Computed values

rev-vdW-DF2 predicts that the band of the O-H stretch of OH bonded to Hf (the highest in wavenumber of 3 such; one mode per cell) at the reacting site before the step Hf-O-H* + ZrCl4 → Hf-O-ZrCl3* + HCl (earlier: HfCl4 binds at O-H and loses Cl as HCl, then H2O replaces the grafted group's Cl with OH, releasing HCl (three times)) on Q³ α-cristobalite SiO2(101) surface (4.9 SiOH nm⁻²) (slab model with a cell area of 1.6 nm²) (remark: such values missed their lab check in r2SCAN+rVV10) has a harmonic frequency of 3804 cm^-1.
rev-vdW-DF2 predicts that the band of the wag of PH2 bonded to Si (one mode per cell) at the reacting site after the step PH3(g) → PH2* + H* (at the two atoms of one dimer (bare Si and bare Ge)) on clean (2 × 1) Si(001) surface (slab model with a cell area of 2.4 nm²) (remark: the product may have lower forms) has a harmonic frequency of 628 cm^-1.